Calculated properties

Formula & Symmetry & Case & Method & Remark & Result & expt. \\
\hline
SrMn2O3 & Cmmm & - & PBE & - & density of states within about 0.2 eV of the Fermi level 0.385 states/eV per atom; spin polarisation near the Fermi level -27.67 %; largest spin moment on one atom 3.467 μB & - \\
CuGaO4Si & No. 9 & +3% equibiaxial strain in (001) & PBE & - & lattice constant a 6.229 Å; lattice constant b 11.05 Å; lattice constant c 5.707 Å; density 4.343 g/cm³; mean distance to the nearest neighbour 1.708 Å; shortest distance from Ga to its first shell of neighbours 1.846 Å & - \\
ScTaO4 & P21/c & on the lattice of YTaO4 & MS2 & - & calculated band gap 2.7 eV & - \\
CoFe2Mn & No. 47 & - & PBE & - & mean Fermi velocity 2.629 10⁵ m/s; spin polarisation near the Fermi level 54.18 %; largest spin moment on one atom 2.491 μB & - \\
half-Heusler MnPdSb & - & - & PBE & - & lowest optical phonon at the zone centre (negative if imaginary) 147.5 cm⁻¹ & - \\
CoNiW2 & No. 123 & - & PBEsol & not the ground state; doubtful & mean Fermi velocity 2.738 10⁵ m/s & - \\
F12Na4PdPt & No. 166 & - & PBE & - & density 3.998 g/cm³; mean distance to the nearest neighbour 2.097 Å; lattice constant a 5.573 Å; lattice constant c 28.79 Å; mean distance from the Na site to its 12 nearest neighbours 2.847 Å & - \\
Ga2SSe & - & two-dimensional crystal, biaxial in-plane strain ε = -1% & HSE03 & doubtful & ionization potential 6.5 eV & - \\
CdZnI4 & - & sheet & LDA+U & doubtful & electron effective mass 0.38 m_e & - \\
2H-WSe2 & P63/mmc & - & PBE+D3(BJ) & - & lowest optical phonon at the zone centre (negative if imaginary) 26.56 cm⁻¹; mean electronic relative permittivity 13.08; long-wavelength refractive index (mean over directions) 3.616 & refractive index 4.5 (at 589 nm, only one index listed) \\
Li2P3 & No. 12 & - & LDA & - & hole mass (harmonic mean over directions) 0.690 m_e & - \\
Mo2O8ScTl & No. 164 & [0001] axis strained uniaxially by -2.4% & PBEsol & - & lattice constant a 5.832 Å; lattice constant c 7.170 Å; density 4.476 g/cm³; mean distance to the nearest neighbour 1.880 Å; shortest distance from Mo to its first shell of neighbours 1.724 Å; longest distance from Mo to its first shell of neighbours 1.783 Å & - \\
RuSi (ruthenium monosilicide) & No. 198 & using the CoSi cell parameters & SCAN & - & calculated band gap 0.3 eV & - \\
GaGe2SbTe5 & P3m1 & - & r2SCAN & - & density of states within about 0.2 eV of the Fermi level 0.248 states/eV per atom & - \\
GeSiSn2 & No. 156 & +1.5% equibiaxial strain in (0001) & PBEsol & - & energy relative to the unstrained cell 4.741 meV/atom; mean in-plane stress, positive in tension 1.785 GPa & - \\
As3B3GaSb & No. 25 & - & MACE-MPA-0 (machine-learned potential) & - & lowest optical phonon at the zone centre (negative if imaginary) 80.04 cm⁻¹ & - \\